Calculated properties

Q: What does LAK give for Y5Si3H in P6_3/mcm (cell and coordinates from the r²SCAN meta-GGA) (remark: a lower, magnetic state may exist)?
A: The ballistic conductance per area (across the (0001) plane) is 0.296 ×10¹⁵ S/m², the ballistic conductance per area (across the (10-10) plane) is 0.192 ×10¹⁵ S/m², the ballistic conductance per area (across the (11-20) plane) is 0.194 ×10¹⁵ S/m² and the ballistic conductance per area (across the (10-11) plane) is 0.262 ×10¹⁵ S/m².